Simulation summary

compound, symmetry, theory, unscreened free-electron (Drude) plasma energy [eV], smallest principal value of unscreened ħω_p [eV], energy of the lowest-lying plasmon [eV], −Re(ε)/Im(ε) at a wavelength of 633 nm, percentage of solar radiation absorbed by an opaque slab [%], daylight transmission at 10 nm thickness [%]
La5Ag4In, P4/mmm, r2SCAN, 3.64, 3.15, 10.58, 0.28, 41, 32